Fe2PtNi in Pmmm, +1.6% biaxial strain in the (010) plane, other dimensions held | DFT-PBEsol (remark: doubtful) | strain energy: 9.076 meV/atom
trigonal ordered Mg0.5Zn0.5O in No. 156, -0.75% isotropic strain within the (0001) plane | DFT-PBEsol | strain energy: 0.927 meV/atom | mean biaxial stress (tension positive): -1.550 GPa
orthorhombic Fe5Co4Ni in No. 65, +2.4% isotropic strain within the (001) plane | EAM (force field) | strain energy: 4.787 meV/atom | mean biaxial stress (tension positive): 2.920 GPa
rhombohedral ordered In1.5Al0.5O3 in No. 146, +0.8% isotropic strain within the (0001) plane | DFT (LDA) | strain energy: 1.594 meV/atom | mean biaxial stress (tension positive): 3.082 GPa
trigonal Ga6P5As in No. 156, +2% isotropic strain within the (0001) plane | DFT-PBE | strain energy: 9.034 meV/atom | mean biaxial stress (tension positive): 3.283 GPa
Ag3PO4 in C2/c, -1% biaxial strain in the (010) plane | PET-OMat-S (machine-learned potential) | strain energy: 0.664 meV/atom | mean biaxial stress (tension positive): -0.731 GPa
rhombohedral Ti3Mo3Co7 in No. 160, +0.75% isotropic strain within the (11-20) plane | MACE-MPA-0 (machine-learned potential) | strain energy: 1.237 meV/atom | mean biaxial stress (tension positive): 2.019 GPa
trigonal Al2NP in No. 156, biaxially strained by -4.5% in the (0001) plane, cell otherwise fixed | optB88-vdW | strain energy: 55.75 meV/atom | mean biaxial stress (tension positive): -14.12 GPa
zinc-blende ZnS in F-43m, -2% biaxial strain in the (111) plane | WC | strain energy: 7.256 meV/atom | mean biaxial stress (tension positive): -3.128 GPa
alpha-sodium molybdate, biaxially strained by +2% in the (001) plane, cell otherwise fixed | DFT-r2SCAN | strain energy: 4.442 meV/atom | mean biaxial stress (tension positive): 2.500 GPa
orthorhombic CoWP in No. 62, shear strain of +1.5% between the [100] and [010] directions | DFT-PBE | strain energy: 1.249 meV/atom | shear stress τ: 2.171 GPa
MnP-type iron monophosphide, shear strain of +1.5% between the [100] and [001] directions | PET-OMat-S (machine-learned potential) | strain energy: 1.139 meV/atom | shear stress τ: 2.179 GPa